Computed values

Within r2SCAN, CsHIF7 in P-1, triclinic is found to have a mean phonon frequency (Cs) of 55 cm-1, a mean phonon frequency (H) of 1510 cm-1, a mean phonon frequency (I) of 207 cm-1 and a mean phonon frequency (F) of 268 cm-1.

Within r2SCAN+rVV10, Ba2MgBiAs in Cmc21 is found to have a mean phonon frequency (Ba) of 83 cm-1, a mean phonon frequency (Mg) of 199 cm-1, a mean phonon frequency (Bi) of 72 cm-1 and a mean phonon frequency (As) of 122 cm-1.

Li5TcO6 in C2/m, monoclinic was studied in r2SCAN, where its mean phonon frequency (Li) equals 361 cm-1, its mean phonon frequency (Tc) equals 269 cm-1 and its mean phonon frequency (O) equals 440 cm-1.

VPd2 in Immm, orthorhombic was studied in r2SCAN, where its mean phonon frequency (V) equals 195 cm-1 and its mean phonon frequency (Pd) equals 151 cm-1.

SrZn2Ti2O7 in Imm2, orthorhombic was studied in r2SCAN, where its mean phonon frequency (Sr) equals 139 cm-1, its mean phonon frequency (Zn) equals 172 cm-1, its mean phonon frequency (Ti) equals 350 cm-1 and its mean phonon frequency (O) equals 424 cm-1.

Within r2SCAN+rVV10, Sn3GeTe4 in R3m is found to have a mean phonon frequency (Sn) of 78 cm-1, a mean phonon frequency (Ge) of 106 cm-1 and a mean phonon frequency (Te) of 86 cm-1.

Ba6IrP2Br3 in C2/m, monoclinic was studied in r2SCAN+rVV10, where its mean phonon frequency (Ba) equals 83 cm-1, its mean phonon frequency (Ir) equals 59 cm-1, its mean phonon frequency (P) equals 200 cm-1 and its mean phonon frequency (Br) equals 78 cm-1.

CsRb2TlCl4 in P2/m, monoclinic was studied in r2SCAN+rVV10, where its mean phonon frequency (Cs) equals 61 cm-1, its mean phonon frequency (Rb) equals 75 cm-1, its mean phonon frequency (Tl) equals 38 cm-1 and its mean phonon frequency (Cl) equals 112 cm-1.

Cs6AlSb3 in P21/m, monoclinic was studied in r2SCAN+rVV10, where its mean phonon frequency (Cs) equals 53 cm-1, its mean phonon frequency (Al) equals 244 cm-1 and its mean phonon frequency (Sb) equals 80 cm-1.

BaAgAuGeS4 in C2, monoclinic was studied in r2SCAN+rVV10, where its mean phonon frequency (Ag) equals 78 cm-1, its mean phonon frequency (Ba) equals 76 cm-1, its mean phonon frequency (Au) equals 73 cm-1, its mean phonon frequency (Ge) equals 208 cm-1 and its mean phonon frequency (S) equals 243 cm-1.

Within r2SCAN, Mo3Zn2N in P4132 is found to have a mean phonon frequency (Mo) of 172 cm-1, a mean phonon frequency (Zn) of 180 cm-1 and a mean phonon frequency (N) of 524 cm-1.

SrRu2O6 in P63/mcm was studied in r2SCAN, where its mean phonon frequency (Sr) equals 125 cm-1, its mean phonon frequency (Ru) equals 252 cm-1 and its mean phonon frequency (O) equals 435 cm-1.

Mn2SiO4 in Pnma, orthorhombic was studied in r2SCAN+U, where its mean phonon frequency (Mn) equals 187 cm-1, its mean phonon frequency (Si) equals 576 cm-1 and its mean phonon frequency (O) equals 466 cm-1.

InF3 in R-3c was studied in r2SCAN, where its mean phonon frequency (In) equals 184 cm-1 and its mean phonon frequency (F) equals 289 cm-1.

Within r2SCAN+rVV10, KGdTe4 in P4/nbm, tetragonal is found to have a mean phonon frequency (K) of 106 cm-1, a mean phonon frequency (Gd) of 98 cm-1 and a mean phonon frequency (Te) of 96 cm-1.

Within r2SCAN, Mg6SnO8 in Fm-3m, cubic is found to have a mean phonon frequency (Mg) of 320 cm-1, a mean phonon frequency (Sn) of 239 cm-1 and a mean phonon frequency (O) of 444 cm-1.

Mn2IrS4 in P4122, tetragonal was studied in r2SCAN, where its mean phonon frequency equals 229 cm-1, its Debye temperature of the mean phonon frequency equals 438 K, its widest phonon gap equals 6 cm-1, its zero point energy equals 42.5 meV/atom and its isochoric specific heat at 298 K equals 0.362 J/(g K).

SrZrTeO6 in P312, trigonal was studied in r2SCAN, where its mean phonon frequency (Sr) equals 123 cm-1, its mean phonon frequency (Zr) equals 221 cm-1, its mean phonon frequency (Te) equals 252 cm-1 and its mean phonon frequency (O) equals 447 cm-1.

CuNiGaF6 in P-31c, trigonal was studied in r2SCAN+U, where its mean phonon frequency (Cu) equals 101 cm-1, its mean phonon frequency (Ni) equals 229 cm-1, its mean phonon frequency (Ga) equals 249 cm-1 and its mean phonon frequency (F) equals 306 cm-1.

Within r2SCAN+U, Sr3Cr2O6 in I4/mmm, tetragonal is found to have a mean phonon frequency (Sr) of 144 cm-1, a mean phonon frequency (Cr) of 309 cm-1 and a mean phonon frequency (O) of 375 cm-1.

Within r2SCAN+rVV10, Sb2Te3 in P-3m1, trigonal is found to have a mean phonon frequency (Sb) of 91 cm-1 and a mean phonon frequency (Te) of 89 cm-1.

Within r2SCAN+U, Ba3Fe2PtO9 in P63mc, hexagonal is found to have a mean phonon frequency of 288 cm-1, a Debye temperature of the mean phonon frequency of 553 K, a widest phonon gap of 46 cm-1, a zero point energy of 53.7 meV/atom and an isochoric specific heat at 298 K of 0.360 J/(g K).

ZnGaAlSe4 in I-4, tetragonal was studied in r2SCAN, where its mean phonon frequency (Zn) equals 142 cm-1, its mean phonon frequency (Ga) equals 177 cm-1, its mean phonon frequency (Al) equals 315 cm-1 and its mean phonon frequency (Se) equals 153 cm-1.

Zn4P6N12Se in I-43m, cubic was studied in r2SCAN, where its mean phonon frequency (Zn) equals 179 cm-1, its mean phonon frequency (P) equals 590 cm-1, its mean phonon frequency (N) equals 675 cm-1 and its mean phonon frequency (Se) equals 164 cm-1.